{"compound": "surface-hydroxylated m-ZrO2(-111) (4.5 OH_br/nm²)", "system": "surface Zr atom (bonded to 6 O; 1.3 Å below the adsorbate-free surface's top heavy atom) beside reacted Cl2 (split into Cl (on Zr) and ClHO (with OH from the slab, on Zr)), coverage 0.75 per nm²", "method": "r²SCAN ΔSCF on r²SCAN+rVV10 geometries", "remark": "its lab check passed, but had no case like this; other products may be lower; less sure for a transition metal in a compound", "ΔBE(Zr 3d5/2) vs. the substrate peak [eV]": 0.38, "Zr 3d5/2 CLS in the initial-state approximation, relative to the substrate peak [eV]": 0.29, "final-state term of ΔEB(Zr 3d5/2) relative to the substrate peak [eV]": 0.09}